First-principles data

amorphous Ga-Zn mixed oxide with a molar Ga-to-Zn ratio of 5:1, O atom (neighbours Ga at 1.89 Å (which has 4 O), Ga at 1.93 Å (4 O), Ga at 2.07 Å (4 O); 3.15 Å from the defect) at an O vacancy (charge +2; the missing O was bonded to 2 Ga and 2 Zn; nearest metals Ga at 2.2 Å, Ga at 2.4 Å, Zn at 2.5 Å, Zn at 2.8 Å and Ga at 3.4 Å)
functional: LAK with a full core hole on r2SCAN geometries
remark: such values missed their lab check; a learned potential made the glass
defect-induced shift of the same atom's O K-edge onset: -0.06 eV
centre-of-gravity shift of the O K-edge absorption spectrum with respect to the same atom in the defect-free cell: 0.13 eV

OsSi in Pm3̄m, free-standing (111) slab, 2.97 nm thick,, 35 atomic layers, both faces Si-terminated
functional: PBEsol + non-self-consistent spin-orbit coupling on rescaled r2SCAN geometries
Fermi-level DOS per atom: 0.202 states/(eV atom)

amorphous SiBCN (hydrogen content 8 at.%, cell composition Si₂₈B₂₄N₅₄C₈H₁₀), one NO molecule, at one cell's lowest site, centred 2.88 Å from the nearest atom of the undisturbed glass, closest contact N to N 2.73 Å
functional: r2SCAN+rVV10
remark: not checked against measurements; the glass is a bond-switching model; bonds of the glass change; the search can miss sites where the gas takes an electron or reacts; for the intact gas, which may also react with the glass; counted from a lower form of the glass
E_sol (vs. free gas, < 0 if bound): -0.51 eV
ZPE correction to the solution energy: 0.03 eV

hexagonal La2O3 in P-3m1, C on O's site, net spin 1 μB at charge +5 and 0 μB at charge +4, in a metastable form at charge +5
functional: HSE06
remark: it has rearranged away from the named sites; one charge is never the lowest (negative U); an unsure charge correction
configuration-coordinate difference ΔQ between the q = +5 and q = +4 equilibrium geometries: 3.52 amu^½ Å
largest shift in atomic position between the relaxed +5 and +4 charge states: 0.21 angstrom

NbN in P6̄m2, vacancy-mediated migration of Pt, on Nb's site, paired with a vacancy of Nb
functional: r²SCAN
remark: not checked against measurements; activation energies built on it missed their lab check
in-plane migration barrier, (001) plane: 3.12 eV
upper bound on the 3D migration barrier: 3.78 eV
maximum saddle-point energy of the dopant-moving jumps, with the lowest dopant–vacancy pair as zero: 2.79 eV

clean m-HfO₂(001), C atom (in C2H6N; bonded to 3 H and N; one of 2 alike) of reacted SiH(NMe2)3 (split into C4H13N2Si (on Hf and O) and C2H6N (on Hf)), coverage 0.95 per nm²
functional: PBEsol ΔSCF on r2SCAN+rVV10 geometries
remark: not checked against measurements; the surface is metastable, as it has a lower form; other products may be lower
C 1s core-level shift (CLS) referenced to C with 3 H and one N as bonded neighbors in the free tris(dimethylamino)silane (3DMAS) molecule: -0.50 eV

α-Al₂O₃, vanadium replacing Al, charge +1, spin 1/2, about C1 symmetry
functional: HSE06
sum of Al atomic spin populations: 0.01 electrons
sum of O atomic spin populations: 0.03 electrons
sum of V atomic spin populations: 0.96 electrons

gaseous MnCl(CO)2, name: dicarbonylchloromanganese
functional: G0W0@ωB97X-D3(BJ)//ωB97X-D3(BJ)
remark: not checked against measurements
ionization energy of occupied level 1, counted from the highest, degenerate levels grouped: 7.1 eV
ionization energy of occupied level 2, counted from the highest, degenerate levels grouped: 9.1 eV
ionization energy of occupied level 3, counted from the highest, degenerate levels grouped: 9.7 eV
ionization energy of occupied level 4, counted from the highest, degenerate levels grouped: 10.2 eV
ionization energy of occupied level 5, counted from the highest, degenerate levels grouped: 10.7 eV
ionization energy of occupied level 6, counted from the highest, degenerate levels grouped: 11.3 eV

WSi₂ in I4/mmm, vacancy-mediated migration of Rh, on Si's site, paired with a vacancy of Si
functional: r²SCAN
Bader atomic charge of rhodium in the transition-state configuration: -0.90 e
μ(Rh) at the transition state: 0 μB
saddle-point relaxation volume: 4.4 Å³
minimum Rh-Si distance at the transition state: 2.35 angstrom
minimum Rh-W distance at the transition state: 2.62 angstrom

Ru(0001), with a quarter layer of O in hcp hollows (2×2), band of the umbrella of CH3 bonded to Pt (2 modes per cell) at the reacting site after the step Pt(MeCp)Me3 → Pt(MeCp)Me2* + Me*, 1.0 nm² cell
functional: rev-vdW-DF2
remark: such values missed their lab check in r2SCAN+rVV10; the product may have lower forms
intensity-weighted average harmonic wavenumber: 1198 cm^-1

TiO₂(001) (anatase, hydroxylated, terminal OH at 4.7 nm⁻²), surface O atom (bonded to H and 2 Ti; 1.3 Å below the adsorbate-free surface's top heavy atom) beside intact adsorbed SiCl4, coverage 0.78 per nm²
functional: r2SCAN on r2SCAN+rVV10 geometries
remark: the real surface's full reconstruction is left out
net Bader charge of the oxygen atom in the ground state: -1.25 e
Bader charge on O in the core-hole state, including the charge of the hole: -0.99 e

(100)-oriented β-ZrF₄ surface, ligand transfer F* + Ga(CH3)3 → CH3* + GaF(CH3)2, which hands CH3 to a top Zr atom (originally bonded to 6 F), 1.54 nm² cell
functional: rev-vdW-DF2//r2SCAN+rVV10
remark: r2SCAN+rVV10 missed its lab check on barriers; a higher saddle may lie on the way; a lower path may exist
activation energy Ea, referenced to the adsorbed state: 0.17 eV
TS energy relative to separated reactants: -0.48 eV
reverse barrier from the adsorbed products: 0.17 eV

Al(CH3CH(CH2)CH3)2(CH3) adsorbed on Al-terminated D023-ZrAl3(110)
functional: r2SCAN+rVV10//rev-vdW-DF2
remark: the same calculation in rev-vdW-DF2 missed its lab check; some starts fell apart, so it may be short-lived
chemisorption or physisorption energy (negative if bound): -1.62 eV
formation energy w.r.t. Al(s) + CH₄(g) + H₂(g): 4.96 eV

4H-SiC, defect pair of Cl replacing C and Mg replacing Si, 4H polytype, charge 0, C1 symmetry, local vibrational mode: the only one, mostly of atoms other than the defect's Mg
functional: HSE06 at r2SCAN's lattice
remark: may lie within the host's longitudinal optical band
harmonic vibrational frequency: 977 cm^-1

a-InGaZnO (In:Ga:Zn = 1:4:1), Ga atom (bonded to 5 O; 3.49 Å from the defect) at interstitial H (charge -1; as a hydroxyl; nearest metals Zn at 2.4 Å, Ga at 2.4 Å, Ga at 2.4 Å, Ga at 2.5 Å and Ga at 2.7 Å)
functional: r²SCAN
remark: such values missed their lab check; a learned potential made the glass; metals trap two of the electrons, and in HSE06 such forms are almost never as stable as charge +1; includes a lasting rearrangement of the glass
C_Q (e²qQ/h) of ⁷¹Ga: -10.6 MHz
quadrupole asymmetry parameter η: 0.06

InGaZnO4 in P2/m, N on O's site next to a vacancy of Zn, with its cations ordered, on the O site with 2 Ga + 2 Zn neighbours at a mean 1.99 Å, net spin 2 μB at charge +1 and 1 μB at charge 0
functional: HSE06
remark: one charge is never the lowest (negative U); such energies were too low in their lab check
E_abs for electron photoemission to the conduction band from q = 0 (vertical): 2.05 eV
vertical optical emission energy, defect to valence band, charge 0 before capture: 0.97 eV

SiH3N(CH3)2 adsorbed on Si-terminated tetragonal MoSi2(112) precovered with 3.6 (Cp) per nm², 1.65 nm² cell
functional: rev-vdW-DF2
remark: the search may have missed a lower arrangement of the layer
net Bader charge of the adsorbate: 0.00 e
work function shift upon adsorption: 0.06 eV
maximum harmonic vibrational wavenumber of the adsorbate: 3006 cm^-1

parallel-plate capacitor of wurtzite-type AlN(0001) with both Al(111) plates grounded, 8 cation planes thick, fcc Al strained to fit the film, abrupt single-domain model, polarized from bottom to top, with one N vacancy in the layer of cation plane 3 from the bottom, one per 58 Å², neutral cell, planes counted from the interface that the polarization points away from
functional: r2SCAN+rVV10
remark: not checked against measurements; an electrode reconstructed
LDOS at EF (cation plane 7): 0.0043 per eV per cation
LDOS at EF (cation plane 8): 0.034 per eV per cation

SiO2 on the polar faces of GaN, O atom (bonded to 3 Ga at 1.96 to 2.03 Å; 0.1 Å from the defect's centre; 1.3 Å into the GaN from the interface at the Ga face (0001) of GaN) at an N vacancy (charge +1; 1.3 Å into the GaN from the interface at the Ga face (0001) of GaN) in a stack
functional: r2SCAN ΔSCF on HSE06 geometries
remark: atoms' shifts narrowly missed their lab check; one small model of the interface; atoms move off their sites
O 1s chemical shift relative to the same atom in the absence of the defect: 1.72 eV

zinc-blende GaAs, defect pair of N replacing As and a H interstitial, charge 0, spin 1/2, about C3v symmetry, nucleus: As with 4 Ga at 2.45 to 2.48 Å, 8.4 Å from the atom with the most spin, mean of 6 alike
functional: DD-PBE0 on HSE06 geometries
CQ(⁷⁵As): 11.0 MHz
Voronoi spin population of the atom: 0.001 electrons

a-InGaZnO (In:Ga:Zn = 3:1:1), O atom (bonded to 3 In and 1 Zn; 3.88 Å from the defect) at an O vacancy (charge +2; the missing O was bonded to 4 In; nearest metals In at 2.2 Å, In at 2.4 Å, In at 2.5 Å, In at 2.8 Å and Zn at 3.3 Å)
functional: LAK on r2SCAN geometries
remark: such values missed their lab check; a learned potential made the glass; includes a lasting rearrangement of the glass
oxygen-17 quadrupolar coupling C_Q: -3.00 MHz

elementary step CCHCHCHCC* + O* → CCCHCHCC* + OH* on Ir(100)
functional: harmonic transition-state theory on RPBE//rev-vdW-DF2
log10 of the forward rate constant in s⁻¹ at 200 °C, per site at unit coverages: -1.1
log10 of the forward rate constant in s⁻¹ at 300 °C, per site at unit coverages: 1.5
log10 of the forward rate constant in s⁻¹ at 400 °C, per site at unit coverages: 3.4
base-10 logarithm of the per-site reverse rate constant in s⁻¹ at 300 °C and unit coverages: -1.4

HfZrO₄ in Pc, defect pair of F replacing O and W replacing Hf, polar orthorhombic phase, Hf and Zr in alternate (001) planes, charge 0, spin 3/2, on the O site with 2 Hf and 1 Zr at a mean 2.11 Å, about C1 symmetry, nucleus: Zr with 7 O at 2.04 to 2.29 Å, 3.42 Å from the atom with the most spin
functional: r2SCAN on HSE06 geometries
remark: hardly checked against measurements for such a metal; the isotropic part lacks core polarization; in a test radical the isotropic part was over 25% off the all-electron value
anisotropic component (A∥ − A_iso)/2 of the ⁹¹Zr hyperfine tensor: -0.27 MHz

bare Ag(111), ordered monolayer of the carboxylic acid C8H8O2 (R-COOH → RCOO* + ½ H2, R = benzyl)
functional: rev-vdW-DF2
remark: not checked against measurements; a small difference, which magnifies errors
incremental reaction energy per added molecule (3.47 → 3.97 nm⁻², negative if exothermic): -0.3 eV
incremental reaction energy per added molecule (3.97 → 4.63 nm⁻², negative if exothermic): -0.6 eV

TMS-functionalized α-cristobalite SiO₂(101) with 2.4 O-TMS and 2.4 OH per nm², Cl atom (bonded to Ga; one of 3 alike) of intact adsorbed GaCl3, coverage 0.61 per nm²
functional: HSE06 ΔSCF on r2SCAN+rVV10 geometries
remark: its lab check passed, but had no case like this; one of several forms of this termination
binding energy Eb of the chlorine 2p3/2 level with respect to the vacuum level of the surface without adsorbates (calibrated to one measured line): 204.22 eV

c-Si, defect pair of an As substitutional and a Cl interstitial, net spin 0 μB at charge +2 and 1 μB at charge +1
functional: DD-r2SCAN
remark: one charge is never the lowest (negative U); the pair isn't bound at some charges
configuration-coordinate difference ΔQ between the q = +2 and q = +1 equilibrium geometries: 1.95 amu^½ Å
largest shift in atomic position between the relaxed +2 and +1 charge states: 0.28 angstrom

Os(CO)₄Cl₂ (solid), molecular crystal, space group C2/c, 2 formula units per primitive cell
functional: PBE0-D4//rev-vdW-DF2
remark: the same calculation in rev-vdW-DF2 missed its lab check on differences between like compounds; melting and decomposition are ignored; this method overstates metal-organics' vapor pressures, on average over tenfold
log10 VP (Pa, 0 °C): -2.5
log10 VP (Pa, 25 °C): -0.9
log10 VP (Pa, 50 °C): 0.4
log10 VP (Pa, 100 °C): 2.4
equilibrium sublimation temperature at p = 1 Torr: 366 K

B1 MgO, defect pair of B replacing Mg and F replacing O, charge +1, spin 1/2, about Cs symmetry, nucleus: O with 5 Mg at 1.97 to 2.06 Å, 2.77 Å from the atom with the most spin, mean of 2 alike
functional: HSE06
isotropic ¹⁷O hyperfine constant A_iso: -41.7 MHz
¹⁷O dipolar hyperfine coupling T (A∥ = a_iso + 2T): -4.95 MHz
electric quadrupole interaction constant eQV_zz/h of O-17: 1.47 MHz
η: 0.15
Voronoi spin population of the atom: 0.043 electrons
integrated s spin density inside the atomic PAW sphere: 0.005 electrons

orthorhombic Hf₀.₅Zr₀.₅O₂(100) slab supported on non-crystalline SiO₂, O atom (bonded to 2 Hf at 1.99 to 2.66 Å and 1 Zr at 2.02 Å; 2.9 Å from the defect's centre; 3.1 Å into the orthorhombic Hf0.5Zr0.5O2 from the interface) at an O vacancy (charge 0; 4.5 Å into the orthorhombic Hf0.5Zr0.5O2 from the interface) in a stack
functional: PBEsol ΔSCF on HSE06 geometries
remark: atoms' shifts narrowly missed their lab check; one small model of the interface; the alloy is an ordered stand-in
O 1s core-level binding energy shift, referenced to the mean line inside orthorhombic Hf₀.₅Zr₀.₅O₂ without the defect: -0.72 eV
O 1s initial-state shift relative to the mean line in orthorhombic-phase Hf₀.₅Zr₀.₅O₂ without the defect: -0.54 eV
final-state contribution to the O 1s core-level shift relative to the average line inside defect-free orthorhombic Hf₀.₅Zr₀.₅O₂: -0.18 eV

gaseous HgI2 in the saturated vapor over solid HgI2, layered structure, space group I41/amd, 8 formula units per primitive cell
functional: PBE0-D4//rev-vdW-DF2
remark: the same calculation in rev-vdW-DF2 missed its lab check on differences between like compounds; melting and decomposition are ignored
mol. frac. at temp. where VP is 1 Torr: 1

cubic Y2O3 in Ia-3, N on O's site next to N on O's site, charge +3, spin 1/2, about C1 symmetry, nucleus: Y with 5 O at 2.15 to 2.31 Å and 1 N at 2.62 Å, 3.35 Å from the atom with the most spin
functional: HSE06
remark: the isotropic part lacks core polarization
⁸⁹Y Fermi contact coupling a_iso: -8.99 MHz
⁸⁹Y uniaxial hyperfine constant (A∥ − a_iso)/2: -1.75 MHz

amorphous In-Zn oxide (In:Zn = 5:1), O atom (bonded to 3 In and 1 Zn; 3.32 Å from the defect) at interstitial H (charge +1; as a hydroxyl; nearest metals In at 2.7 Å, Zn at 2.7 Å, In at 2.8 Å, In at 2.9 Å and In at 3.2 Å)
functional: r²SCAN
remark: such values missed their lab check; a learned potential made the glass; includes a lasting rearrangement of the glass
oxygen-17 quadrupolar coupling C_Q: 2.33 MHz
quadrupole asymmetry parameter η: 0.41